First-principles data

At the DFT-PBE level, monoclinic AlGaHgTe4 in C2, No. 5 shows a m_e* of 0.12 m_e.

At the revPBE level, tetragonal BaO6SnSrTi in I-4, No. 82 shows a m_e* of 0.47 m_e.

According to DFT (r2SCAN), a sheet of MgIn2Se4 in R-3m (2 layers) has a m_e* of 0.15 m_e.

At the DFT-PBE level, Sr4H4BrCl3 in I4mm shows a m_e* of 0.57 m_e.

According to DFT-PBEsol, monoclinic MoTe4W in C2/m, No. 12 (remark: doubtful) has a m_e* of 0.46 m_e.

According to optB86b-vdW, tetragonal Ga2NbO12Pb4V in I4/mmm, No. 139 (remark: doubtful: the gap is so narrow that the bands may be inverted) has a m_e* of 0.45 m_e.

According to PW91, monoclinic AgBP2S6 in C2, No. 5 has a m_e* of 0.97 m_e.

According to PBE+D3(BJ), NaLiH8N6C6O8 in P1 (remark: doubtful) has a m_e* of 4.49 m_e.

According to PBE+D3, Li4Sn3GeN4O4 in P1 has a m_e* of 0.32 m_e.

According to DFT (r2SCAN), Ce3ZrO8 in Pm-3m (remark: doubtful) has a m_e* of 6.14 m_e.

According to PBEsol+D3, rhombohedral MgS4SeZn4 in R3m, No. 160 has a m_e* of 0.17 m_e.

According to GFN1-xTB (tight binding), trigonal C6Ge5Si in P31m, No. 157 has a m_e* of 0.40 m_e.

According to DFT-PBEsol, rhombohedral InLiO2 in R-3m, No. 166 has a m_e* of 0.32 m_e.

According to revPBE+D3(BJ), a freestanding sheet of monoclinic GaIn3Se4 in Pm, No. 6 (2 layers thick) has a m_e* of 0.16 m_e.

According to DFT-PBE, monoclinic BiGe2SbTe5 in Cm, No. 8 (remark: doubtful: the gap is so narrow that the bands may be inverted) has a m_e* of 0.16 m_e.

At the vdW-DF-cx level, a freestanding sheet of tetragonal AuBr in P42/ncm, No. 138 (2 layers thick) shows a m_e* of 0.75 m_e.

At the DFT (r2SCAN) level, monoclinic Ba4O8PbSn in P2/m, No. 10 shows a m_e* of 0.54 m_e.

At the r2SCAN+D3(BJ) level, a freestanding sheet of monoclinic In2SeTe in Cm, No. 8 (1L nanosheet) shows a m_e* of 0.19 m_e.

According to DFT-PBE, tetragonal GeO8SnZr2 in I-42m, No. 121 has a m_e* of 0.42 m_e.

According to PBE+D3(BJ), monoclinic AlGaIn2O6 in Cm, No. 8 has a m_e* of 0.23 m_e.

According to DFT (r2SCAN), Ni4SiGeO8 in F-43m has a m_e* of 1.03 m_e.

According to rev-vdW-DF2, a freestanding sheet of tetragonal GeO in P4/nmm, No. 129 (2 layers thick) has a m_e* of 0.38 m_e.

At the DFT-PBE level, monoclinic Ga2InN6Sc3 in Cm, No. 8 (remark: doubtful) shows a m_e* of 0.39 m_e.

At the mBJ level, trigonal Ba3NbO9SrTa in P3m1, No. 156 shows a m_e* of 1.22 m_e.